Formula; Symmetry; Case; Method; Remark; E_b,p (classical, CC diagram, q = +2 before capture) [eV]; Activation barrier for capture of a hole at charge +2, Marcus model [eV]
monoclinic HfO2; P21/c; interstitial Rh, net spin 0 μB at charge +3 and 1 μB at charge +2; DD-r2SCAN; "a lower electronic state was found; the host also self-traps holes; such barriers missed their lab check, and real ones can be far lower"; 0.00; 0.02